ωB97M-V/SMD//B3LYP-D4 with no outer waters gives aqueous [Cu(C3H4N2)2(OH)(H2O)2]⁺ (square pyramidal, doublet, ligand bound by 2 ring N, protonated at ring N ×2; ligand, in any protonation state: imidazole) a net atomic charge of copper from intrinsic atomic orbitals of 1.36 e, a mean intrinsic atomic orbital charge per imidazole ligand of 0.15 e, a mean IAO charge of the aqua ligands of 0.06 e, a net IAO charge on coordinated hydroxide of -0.78 e, an IAO partial charge of the most positively charged hydrogen atom of 0.431 e and a Nα − Nβ on Cu of 0.71.